First-principles data

- reduced-density amorphous InGaZnO4 (ρ = 5.24 g cm⁻³), O atom (neighbours Zn at 1.88 Å (which has 3 O), Zn at 2.00 Å (4 O), Zn at 2.03 Å (4 O), Zn at 2.06 Å (5 O)), pristine structure from quench run 5, 1 eV line broadening, absolute energy scale set by the measured peak of ZnO: r2SCAN with half a core hole (remark: such values missed their lab check; a learned potential made the glass) photon energy at which the O K-edge absorption cross section first reaches 0.25 Mb 531.61 eV, E_centroid (O K-edge XAS, 528–548 eV) 538.79 eV, energy position of peak 1 of 4 in the O K-edge X-ray absorption near-edge structure 534.9 eV, O K-edge photoabsorption peak location (no. 2 of 4) 537.4 eV, O K-edge XANES peak position (peak 3 of 4) 539.2 eV, photon energy of the 4th of 4 absorption maxima at the oxygen K edge 543.8 eV
- amorphous mixed oxide of indium, gallium and zinc in the atomic proportions 4:1:1, O atom (neighbours Ga at 1.92 Å (which has 4 O), In at 2.13 Å (6 O), In at 2.30 Å (6 O), In at 2.34 Å (6 O)), pristine structure from quench run 6, 1 eV line broadening, absolute energy scale set by the measured peak of ZnO: LAK with a full core hole on r2SCAN geometries (remark: such values missed their lab check; a learned potential made the glass) photon energy at which the O K-edge absorption cross section first reaches 0.25 Mb 532.00 eV, E_centroid (O K-edge XAS, 528–548 eV) 538.34 eV, energy position of peak 1 of 2 in the O K-edge X-ray absorption near-edge structure 533.9 eV, O K-edge photoabsorption peak location (no. 2 of 2) 537.7 eV
- amorphous In-Ga-Zn oxide (In:Ga:Zn = 5:1:3), O atom (neighbours Zn at 1.91 Å (which has 4 O), In at 2.00 Å (4 O), In at 2.02 Å (5 O)), defect-free, quenched sample 5, 1 eV broadening, energy scale calibrated to ZnO's measured peak: r2SCAN with a full core hole (remark: such values missed their lab check; a learned potential made the glass) photon energy at which the O K-edge absorption cross section first reaches 0.25 Mb 531.45 eV, E_centroid (O K-edge XAS, 528–548 eV) 538.52 eV, energy position of peak 1 of 3 in the O K-edge X-ray absorption near-edge structure 533.1 eV, O K-edge photoabsorption peak location (no. 2 of 3) 537.1 eV, O K-edge XANES peak position (peak 3 of 3) 546.2 eV
- amorphous In-Ga-Zn oxide (In:Ga:Zn = 2:3:1), O atom (neighbours In at 2.08 Å (which has 5 O), Ga at 2.11 Å (5 O), In at 2.14 Å (5 O), Zn at 2.14 Å (4 O); 2.79 Å from the defect) at an O vacancy (charge +2; the missing O was bonded to 1 In, 1 Ga and 1 Zn; nearest metals Zn at 2.3 Å, In at 2.4 Å, Ga at 2.6 Å, In at 3.0 Å and In at 3.2 Å), 1 eV broadening, energy scale calibrated to ZnO's measured peak: LAK with a full core hole on r2SCAN geometries (remark: such values missed their lab check; a learned potential made the glass; includes a lasting rearrangement of the glass) photon energy at which the O K-edge absorption cross section first reaches 0.25 Mb 531.13 eV, E_centroid (O K-edge XAS, 528–548 eV) 538.28 eV, energy position of peak 1 of 3 in the O K-edge X-ray absorption near-edge structure 532.8 eV, O K-edge photoabsorption peak location (no. 2 of 3) 534.2 eV, O K-edge XANES peak position (peak 3 of 3) 539.4 eV